First-principles data

Crystal & Symmetry & Case & Functional & Remark & Result \\
\hline
GaSb:Zn (F-43m, N_Zn = 5.5×10²⁰ cm⁻³, 3.12% of Ga sites) & - & periodically repeated neutral impurity, at the pure host's r2SCAN+rVV10 lattice constants, SOC not included & TASK on r2SCAN geometries & not checked against measurements & E$_V$ − E$_F$ 0.266 eV; CBM position above E$_F$ 1.161 eV \\
slab of Al$_{0.25}$Ga$_{0.75}$N with SiO$_2$-covered polar faces & - & Ga atom (bonded to 1 H at 1.88 Å and 4 N at 1.97 to 2.02 Å; bonded to the added H; 3.9 Å into the Al0.25Ga0.75N from the interface at the N face (000-1) of Al0.25Ga0.75N) at interstitial H (charge -1; 4.5 Å into the Al0.25Ga0.75N from the interface at the N face (000-1) of Al0.25Ga0.75N) in a stack & PBEsol ΔSCF on HSE06 geometries & atoms' shifts narrowly missed their lab check; one small model of the interface & Ga 2p core-level shift relative to the mean binding energy inside defect-free Al$_{0.25}$Ga$_{0.75}$N -0.57 eV; Ga 2p ΔBE (initial-state part, ref. mean BE inside Al$_{0.25}$Ga$_{0.75}$N without the defect) -0.61 eV; Ga 2p final-state shift vs. the average peak position in the interior of the pristine Al$_{0.25}$Ga$_{0.75}$N 0.04 eV \\
amorphous mixed oxide of indium, gallium and zinc in the atomic proportions 1:3:6 & - & Ga atom (bonded to 4 O; 3.72 Å from the defect) at an O vacancy holding one H (charge -1; as H on metal; the missing O was bonded to 1 Ga and 3 Zn; nearest metals Zn at 1.5 Å, Ga at 1.7 Å, Zn at 2.0 Å, Zn at 2.3 Å and Ga at 3.4 Å) & r²SCAN & not checked against measurements; a learned potential made the glass; metals trap two of the electrons, and in HSE06 such forms are almost never as stable as charge +1; without the cell's charged background, about 0.2 eV higher per unit of positive charge; with the core hole its sign may differ & Ga 1s BE shift (initial state only) vs. mean Ga BE of the defect-free film 0.04 eV; initial-state ΔBE(Ga 1s) vs. the same atom without the defect -0.23 eV \\
amorphous Ga-Zn oxide (Ga:Zn = 2:1) & - & Ga atom (bonded to 5 O; to 4 O without the defect; 3.13 Å from the defect) at an O vacancy (charge +2; the missing O was bonded to 2 Ga and 1 Zn; nearest metals Ga at 2.3 Å, Zn at 2.3 Å, Ga at 2.4 Å, Ga at 3.1 Å and Ga at 3.4 Å) & r²SCAN & such values missed their lab check; a learned potential made the glass & ⁷¹Ga quadrupole coupling constant (C_Q) -15.6 MHz; asymmetry parameter of the nuclear quadrupole interaction 0.30 \\
Ni$_2$Al$_3$ & P-3m1, trigonal & free-standing 0.84 nm diameter [0001] nanowire, wire stoichiometry Al$_{12}$Ni$_8$, 20 atoms in the 1D unit cell, temperature 300 K, axial current flow & r²SCAN & not checked against measurements & ballistic conductance at E − E$_F$ = -0.2 eV 5.38 G₀; ballistic conductance at E − E$_F$ = -0.1 eV 6.10 G₀; ballistic conductance at E − E$_F$ = +0.1 eV 6.78 G₀; ballistic conductance at E − E$_F$ = +0.2 eV 5.58 G₀ \\
GaP (gallium(III) phosphide) & - & point defect Pd$_{Ga}$, charge 0, spin 3/2, about Td symmetry, nucleus: Ga with 4 P at 2.36 Å, 6.67 Å from the atom with the most spin, mean of 12 alike & DD-PBE0 on HSE06 geometries & the ground state is unsure; the isotropic part lacks core polarization & A$_{iso}$(⁶⁹Ga) -2.30 MHz; dipolar hyperfine coupling T(⁶⁹Ga) (A∥ = A$_{iso}$ + 2T) -0.08 MHz \\
germanium interstitial (Ge_i) in the vicinity of the interface between HfO$_2$/SiO$_2$ and Si$_{0.75}$Ge$_{0.25}$(001) coherently strained to silicon & - & 1.4 Å into the amorphous SiO2 from interface 4, the lower (001) face of Si0.75Ge0.25 against SiO2, bonded to 3 O at charge +2, bonded to 1 H + 1 O + 2 Si at charge 0 & r²SCAN & one site in one model; one charge is only metastable; the defect moves or rebonds away from this site; not converged with the cell's size; the same calculation in HSE06 missed its lab check & energy of the +2/0 transition level relative to the valence-band edge of Si$_{0.75}$Ge$_{0.25}$ -1.19 eV \\
free-standing (-111) slab of monoclinic (P21/c) ZrO$_2$ with 6 cation layers & - & with 2 H2O taken up on each face, doped with 1 Ti for Zr per 44 Å² cell, dopants in the outermost cation layer & r2SCAN on r2SCAN+rVV10 geometries & not checked against measurements; sensitive to the arrangement of H & vacuum-level step change ΔΔE_vac (doped minus undoped, dopant side minus opposite side) -0.25 eV \\
gas-phase dissociation TiCl3(dmp) → TiCl3 + dmp & - & dmp: 3-dimethylaminopropyl & ωB97M-V//ωB97X-D3(BJ) & not checked against measurements & D_0 2.65 eV \\
amorphous SiO2 with 1.4 free OH per nm² & - & etch step (*O)2SiF2 + HF(g) + NH3(g) → (*O)SiF3 + *OH + NH3(g) (HF breaking the Si-O back bond, with NH3 as the proton's relay; once the site has reacted with 1 HF), at the Si that starts bonded to F at 1.58, F at 1.58, O at 1.59 and O at 1.61 Å, whose 1.59 Å bond breaks, 1.45 nm² cell & r2SCAN+rVV10 & one patch of a glass that a learned potential made; one site of one small amorphous model; the surface is metastable, as it has a lower form & zero-point correction ΔE$_{ZPE}$ to the adsorption energy of the co-adsorbed reactant pair 0.16 eV \\
cristobalite-like germanium diselenide & I-42d, tetragonal & point defect Li$_{Ge}$ & G₀W₀@r2SCAN + r2SCAN+rVV10 relaxation energies & a charge may not be stable; not converged with the cell's size; not checked against measurements & trap level E$_t$ − E$_v$ (3+/2+) 0.39 eV; trap level E$_t$ − E$_v$ (2+/+) 0.39 eV; trap level E$_t$ − E$_v$ (+/0) 0.85 eV; trap level E$_t$ − E$_v$ (0/−) 0.90 eV \\
hexagonal La2O3 & P-3m1 & Co on La's site, charge +2, spin 3, about Cs symmetry, nucleus: La with 7 O at 2.32 to 2.77 Å, 3.39 Å from the atom with the most spin & DD-PBE0 on HSE06 geometries & a lower, rearranged state exists & Voronoi spin population of the atom -0.001 electrons \\
aqueous complex formation ([Hf(HPO$_4$)(H$_2$O)$_6$]^2+ + H$_3$PO$_4$ = [Hf(H$_2$PO$_4$)$_2$(H$_2$O)$_6$]^2+) & - & ligand, in any protonation state: phosphate & ωB97M-V/SMD//B3LYP-D4 with 12 explicit outer waters & not checked against measurements, and ωB97M-V/SMD's mean absolute error on binding constants is 2.5 log units & log K value for the reaction at 25 °C 1.3; standard Gibbs energy of reaction (Δ$_r$G°) at 25 °C -7.6 kJ/mol \\
a-In-Zn-O (cation ratio In:Zn = 5:1) & - & O atom (neighbours In at 2.12 Å (which has 6 O), In at 2.19 Å (5 O), In at 2.23 Å (6 O), In at 2.23 Å (5 O); 2.9 Å from the defect) at an O vacancy holding one H (charge +1; as H on metal; the missing O was bonded to 3 In; nearest metals In at 2.0 Å, In at 2.0 Å, In at 2.2 Å, Zn at 3.3 Å and In at 3.6 Å) & HSE06 on r2SCAN geometries & such values missed their lab check; a learned potential made the glass & C_Q(¹⁷O) -2.64 MHz; asymmetry parameter of the nuclear quadrupole interaction 0.52 \\
hydrogen interstitial near the interface between monoclinic ZrO$_2$(001) and amorphous SiO$_2$ & - & on the a-SiO$_2$ side, 0.1 Å from interface 1, bonds: 1 O at charge +1, 1 Si and 1 Zr at charge -1 & r²SCAN & one site in one model; the H stays a proton, with its electrons on the stack's own atoms; a charge may be bound only by the small cell; the same calculation in HSE06 missed its lab check & effective correlation energy U (negative for negative-U behavior), charge state 0 -1.58 eV \\
a-In-Ga-O (cation ratio In:Ga = 1:5) & - & Ga atom (with a share of the trapped electrons; neighbours O at 1.86, 1.90 and 1.98 Å; nearest metal Ga at 2.48 Å; 3.52 Å from the defect) at interstitial H (charge -1; as a hydroxyl; nearest metals Ga at 2.4 Å, Ga at 2.5 Å, In at 2.6 Å, Ga at 3.0 Å and Ga at 3.1 Å) & LAK on r2SCAN geometries & such values missed their lab check; a learned potential made the glass; metals trap two of the electrons, and in HSE06 such forms are almost never as stable as charge +1 & ⁷¹Ga quadrupole coupling constant (C_Q) 25.8 MHz; asymmetry parameter of the nuclear quadrupole interaction 0.80 \\